{"formula": "baddeleyite (ZrO2)", "case": "Cl_{O}–Sr_{Zr} pair, charge -2, spin 1/2, on the O site with 3 Zr at a mean 2.09 Å, about C1 symmetry, nucleus: Zr with 7 O at 2.06 to 2.30 Å, 3.09 Å from the atom with the most spin", "xc": "DD-PBE0 on HSE06 geometries", "remark": "hardly checked against measurements for such a metal; much of the isotropic part may be the PAW potential's error; the isotropic part is numerically unsure by about 3 MHz; the orbital term is left out, and may be large; the isotropic part lacks core polarization", "a_iso(⁹¹Zr) [MHz]": 34.8}